Computed values

compound & symmetry & system & method & remark & result \\
\hline
substrate-free Hf$_{0.5}$Zr$_{0.5}$O$_2$ film 5 cation layers thick, cut parallel to the (101) plane of the tetragonal P42/nmc crystal & - & indexed on a 3.6 × 3.6 × 5.2 Å cell, Hf and Zr in alternate planes, with 5 H2O taken up on each face per 45 Å² cell & one-shot HSE06 on r2SCAN+rVV10 orbitals and geometries & not checked against measurements; it may have no barrier to the lower form; only metastable & energy relative to the bulk monoclinic (P21/c) phase and free H2O at 0 K 19.2 meV per cation \\
dissociation of SiH$_3$N(CH$_3$)$_2$* into SiH$_2$N(CH$_3$)$_2$* and H* on the Si-terminated (112) surface of tetragonal WSi$_2$ precovered with 14.5 Si/nm² & - & 1.24 nm² cell & RPBE//rev-vdW-DF2 & the search may have missed a lower arrangement of the layer; it binds differently on the clean surface & energy of the transition state less that on the clean surface, both relative to the gas 0.53 eV \\
HCl* to Cl* + H* step over Si-terminated NbSi$_2$(10$\bar{1}$2) pre-covered by F at 13.7 per nm² & - & 1.53 nm² cell & harmonic transition-state theory on r2SCAN+rVV10//rev-vdW-DF2 & the same calculation in rev-vdW-DF2 missed its lab check on clean surfaces' barriers; the surface itself rearranges; the layer rearranges into a higher form than its reference, and a lower one may exist; may include a further rebuilding of the surface; any barrier to entering the layer is left out & log10 of the reaction probability per collision from the gas (300 °C, if the layer doesn't block it) -3.3 \\
Al$_2$O$_3$ on GaAs(001) with Ga termination & - & Ga atom (bonded to 1 O at 1.86 Å, 1 Cl at 2.22 Å and 2 As at 2.41 to 2.42 Å; bonded to the added Cl; 0.8 Å into the GaAs from the interface) at a Ga dangling bond (backed by two As and one O) with added Cl (charge 0; 0.2 Å into the GaAs from the interface) in a stack & r2SCAN ΔSCF on HSE06 geometries & atoms' shifts narrowly missed their lab check; one small model of the interface & core-level Ga 2p binding-energy shift (relative to the mean line inside the GaAs without the defect) 0.49 eV \\
amorphous In-Ga-Zn oxide (In:Ga:Zn = 1:1:2) & - & O atom (bonded to 1 In, 1 Ga and 1 Zn at 1.80 to 2.10 Å) (the lower in coupling of 2 such), defect-free, quenched sample 8 & LAK on r2SCAN geometries & such values missed their lab check; a learned potential made the glass & quadrupole coupling C_Q of ¹⁷O 4.16 MHz \\
Si$_3$N$_4$(0001) (beta phase) with surface concentrations of 6.0 × 10¹⁴ F/cm² and 6.0 × 10¹⁴ NH/cm² & - & ligand transfer F* + SiCl2(CH3)2 → Cl* + SiFCl(CH3)2, which hands Cl to a top Si atom (originally bonded to 3 N and 1 F), 1.50 nm² cell & HSE06-D3(BJ)//r2SCAN+rVV10 & not checked against measurements & adsorption energy before reaction (negative if bound) -0.49 eV; reaction energy (from the separated reactants to the separated products) 0.11 eV; reaction energy (from the separated reactants to the adsorbed products, before desorption) -0.44 eV; desorption energy of the gaseous product 0.55 eV \\
α-Ga2O3 & R-3c & interstitial Al, charge +3 & HSE06 & - & on-site force constant of Al (softest direction) 19.7 eV/Å²; on-site force constant of Al (intermediate direction) 19.7 eV/Å²; on-site force constant of Al (stiffest direction) 33.5 eV/Å² \\
the aqueous cleavage of the Y-O bond of YF2(H2O)-OY(OH)2(H2O) (a cluster model of Y2O3) by HF2⁻ & - & 3 further explicit waters, etchant at 1 mol/L, a path on which the metal first binds the new group & LC-ωPBE-D3(BJ)/SMD//B3LYP-D4 & this method missed its lab check; includes the metal's uptake of water; the metal may hold too few waters; forms with a further bridge, which can be much lower, were left out & Gibbs energy of the second transition state relative to the separated reactants (Y-F forms, 25 °C) -91.8 kJ/mol \\
amorphous InGaZnO4 with 6.9 OH per nm² & - & band of the In-O stretch of OH bonded to Al and In (mixed with the bend of OH bonded to Al and In; the higher in wavenumber of 2 such; one mode per cell) at the reacting site before the step O-H* + O-AlMe2* → (O)2AlMe* + CH4 (earlier: AlMe3 monomer binds at O-H and loses Me as CH4), 1.2 nm² cell & rev-vdW-DF2 & one small patch, and a learned potential made the glass & mean length of the stretching bonds 2.200 Å \\
bare NiSi(010), in the setting Pnma, whose b is the shortest axis & - & S atom (in F2S; bonded to 2 F, and to Ni of the surface) of reacted SF4 (split into F2S (on Ni) and 2 × F (on Si)), coverage 0.89 per nm² & r2SCAN ΔSCF on r2SCAN+rVV10 geometries & its lab check passed, but had no case like this; the thin slab distorts; the surface is metastable, as it has a lower form; other products may be lower & core-level S 2p3/2 binding energy (from the Fermi level, calibrated to one measured line) 164.86 eV \\
SiHI$_2$ adsorbed on the Br-precovered Si-terminated C54-TiSi$_2$(111) surface (8.8 Br/nm²) & - & 1.36 nm² cell & optB88-vdW//rev-vdW-DF2 & the same calculation in rev-vdW-DF2 missed its lab check on clean surfaces; the surface itself rearranges; the layer rearranges into a lower form than its reference; an adsorbed state may be short-lived; the layer has a lower arrangement that the search missed; the search may have missed a lower arrangement of the layer; may include a further rebuilding of the surface; the layer is metastable & formation energy (against HI(g), SiH4(g) and H2(g)) -0.69 eV; change in adsorption energy from the clean surface (positive if weaker) 1.80 eV \\
bare TiN(100) & - & surface Ti atom (bonded to 5 N, and to Zn of the adsorbate; level with the adsorbate-free surface's top heavy atom; one of 2 alike) beside the adsorbed product of the step ZnEt2 → ZnEt* + Et*, coverage 0.86 per nm² & r2SCAN+rVV10 & the product may have lower forms & shortest bond length Ti-N 2.07 Å; longest bond length Ti-N 2.19 Å; bond length Ti-Zn (to the adsorbate) 2.56 Å \\
reaction of Mo(CH$_2$CHCH$_2$)$_4$ with Si$_2$H$_6$ to form Mo(CH$_2$CHCH$_2$)$_3$(SiH$_3$) and SiH$_3$CH$_2$CHCH$_2$ in the gas phase & - & - & r2SCAN-D4//ωB97X-D3(BJ) & not checked against measurements & reaction enthalpy at 298 K 11.9 kJ/mol \\
amorphous In-Ga oxide (In:Ga = 2:1) & - & Ga atom (bonded to 4 O; 4.00 Å from the defect) at interstitial H (charge -1; as H on metal; nearest metals In at 1.7 Å, In at 2.7 Å, In at 2.9 Å, In at 3.3 Å and In at 3.4 Å) & HSE06 on r2SCAN geometries & such values missed their lab check; a learned potential made the glass; usually not the lowest form at this charge; includes a lasting rearrangement of the glass & quadrupole coupling C_Q of ⁷¹Ga 26.8 MHz \\
aqueous reaction HOOCCOOH + Ge(OH)3(OSiH3) → Ge(OH)3(OC(O)(C(O)(OH))) + SiH3(OH) & - & undissociated molecules at 1 mol/L in pure water, no explicit solvent & DLPNO-CCSD(T)/CBS//B3LYP-D4 plus ωB97M-V/SMD solvation & checked against only a few measurements & Gibbs energy of reaction at 25 °C 18.2 kJ/mol \\
monoclinic zirconium dioxide & #14 & (C$_\text{O}$ + Nb$_\text{Zr}$) complex, charge -2, at a 4-fold site of O, C1 symmetry, atom: the defect's C, with 1 Nb, 3 Zr and 2 O as neighbours & RPBE at r2SCAN's lattice & - & single-atom (Einstein) wavenumber (stiffest axis, with all other atoms held) 743 cm-1 \\
TiO$_2$ (anatase, 16 f.u.) with B on 1 of the Ti sites and F on 1 of the O sites & - & lowest arrangement found, stress-free, space group P1, the ideal anatase cell's axes a ≤ b & PBEsol & the same calculation in r2SCAN+rVV10 missed its lab check; the cell is polar, so this may be a frozen ferroelectric's response & soft-mode frequency along a 251 cm-1; soft-mode frequency along b 240 cm-1; soft-mode frequency along c 304 cm-1; soft-mode share of the ionic permittivity along a 0.18; soft-mode share of the ionic permittivity along b 0.16; soft-mode share of the ionic permittivity along c 0.11 \\
H-capped Si(110) (every first-layer Si bearing a single H) & - & ordered monolayer of the alkyne C8H6 (Si-H* + R-C≡CH → Si-CH=CHR*, R = phenyl) & rev-vdW-DF2 & this kind of calculation missed its lab check & packing density with the lowest energy per molecule (out of 3.19 and 4.79) 4.79 molecules/nm² \\
clean AlN(10$\bar{1}$0) & - & F atom (in BF2; bonded to B, and to Al of the surface) of reacted BF3 (split into BF2 (on Al and N) and F (on Al)), coverage 1.08 per nm² & HSE06 ΔSCF on r2SCAN+rVV10 geometries & not checked against measurements; other products may be lower & core-level F 1s binding-energy shift (relative to F bonded to B in gaseous BF3) -1.60 eV \\
atomic Al adsorbed on Al-terminated Ni2Al3(10-11) & - & - & rev-vdW-DF2 & this method missed its lab check & formation energy (against Al(s)) -0.08 eV \\
tetragonal PTO & #99 & Au$_\text{Ti}$ center & r2SCAN with HSE06 band edges & a further charge may be stable & highest stable charge 1 e; lowest stable charge -3 e \\
amorphous In-Zn oxide (In:Zn = 5:1) & - & In atom (with a share of the trapped electrons; neighbours O at 2.19, 2.24, 2.28 and 2.38 Å; nearest metal In at 2.81 Å; 2.91 Å from the defect) at interstitial H (charge -1; as a hydroxyl; nearest metals Zn at 2.4 Å, In at 2.6 Å, In at 2.9 Å, In at 3.0 Å and In at 3.0 Å) & r²SCAN & a learned potential made the glass; the structure isn't a minimum in HSE06; it may ionize in a larger cell; metals trap two of the electrons, and in HSE06 such forms are almost never as stable as charge +1; includes a lasting rearrangement of the glass & gain of s electrons in the atom's sphere (relative to the same atom without the defect) 0.10 \\
surface step CH$_3$CH$_2$OH* + F* → CH$_3$CH$_2$O* + HF* on an Rh(111) slab carrying 9.9 preadsorbed F atoms per nm² & - & 1.01 nm² cell & rev-vdW-DF2 & this method missed its lab check on clean surfaces' barriers & activation barrier from the separately adsorbed reactants 0.67 eV \\
fluorinated monoclinic HfO2(001), with 7.6 bridging F per nm² & - & C atom (bonded to 3 H and N; one of 2 alike) of intact adsorbed HNMe2, coverage 0.95 per nm² & PBEsol ΔSCF on r2SCAN+rVV10 geometries & its lab check passed, but had no case like this; one of several forms of this termination; the surface is metastable, as it has a lower form & core-level C 1s binding energy (from the vacuum level of the adsorbate-free surface, calibrated to one measured line) 291.38 eV \\
otherwise bare Ge(001)-(2×1) & - & reaction CH3* + H* → CH4(g) (recombinative desorption) at the two atoms of one dimer (Ge-CH3 and Sn-H), 2.56 nm² cell & r2SCAN+rVV10 & the surface rearranged as it relaxed & C-H distance at the transition state (a bond that the reaction forms) 1.57 Å; Ge-C distance at the transition state (a bond that the reaction breaks) 2.21 Å; Sn-H distance at the transition state (a bond that the reaction breaks) 2.32 Å; lower bound on the transition state's imaginary frequency 1201 cm-1 \\
gallium arsenide & #216 & interstitial F atom at the As-type core of a perfect 60-degree dislocation, Burgers vector 1/2⟨110⟩, line along ⟨110⟩, glide plane (111), core structure: glide set, with a 5/7 ring and a single period, one defect per 16.0 Å of line & HSE06 on r2SCAN geometries & not checked against measurements; includes the potential of a charged line, which depends on the cell & transition level above the bulk valence band (+1/-1, at the core) 0.85 eV \\
free-standing (100) slab of polar orthorhombic (Pca21) HfO$_2$ with 6 cation layers & - & polar axis c, 1×2 cell, bare, doped with 1 Ti for Hf per 51 Å² cell, dopants in the second cation layer & r2SCAN+rVV10 & not checked against measurements & mean change on doping in the bond vectors of cation layer 1 (counted from the face near the dopants) 0.10 Å; mean change on doping in the bond vectors of cation layer 2 (counted from the face near the dopants) 0.15 Å; mean change on doping in the bond vectors of cation layer 3 (counted from the face near the dopants) 0.04 Å; mean change on doping in the bond vectors of cation layer 4 (counted from the face near the dopants) 0.02 Å; mean change on doping in the bond vectors of cation layer 5 (counted from the face near the dopants) 0.01 Å; mean change on doping in the bond vectors of cation layer 6 (counted from the face near the dopants) 0.01 Å \\
an extra Fe atom in organosilicate glass (SiCOH) with two methyl groups to three Si & - & charge +1, Fermi level at mid-gap, mean over cells' lowest sites & DD-PBE0 on r2SCAN geometries & not checked against measurements; the glass is a bond-switching model & solution energy (against a free Fe atom) -1.29 eV \\
amorphous In-Ga-Zn oxide (In:Ga:Zn = 1:3:6) & - & O atom (bonded to 1 In, 1 Ga and 1 Zn at 1.82 to 2.03 Å), defect-free, quenched sample 7 & r2SCAN with semicore states & such values missed their lab check; a learned potential made the glass & quadrupole coupling C_Q of ¹⁷O 4.64 MHz \\
interstitial In near the interface of amorphous HfO2 on amorphous InGaZn4O7 & - & 2.7 Å into the amorphous HfO2 from interface 1, bonded to 5 O at charge +3, bonded to 2 Hf + 3 O at charge +1 & r²SCAN & one site in one model; not converged with the cell's size; the same calculation in HSE06 missed its lab check & effective correlation energy U (charge +2) -1.85 eV \\
V2AlC & P63/mmc & In migration by the vacancy mechanism, on Al's site, paired with a vacancy of Al & r²SCAN & this method missed its lab check; diffusion in real samples may be far faster & activation energy of diffusion with equilibrium vacancies (against bulk Al) 3.62 eV \\
hafnium & #194 & Mo solute atom at an Hf lattice site near the I2 SF on (0001) & PBEsol on r2SCAN geometries & not checked against measurements; a lower structure may be missing & segregation energy (on the site nearest the fault plane, negative if bound) -0.139 eV \\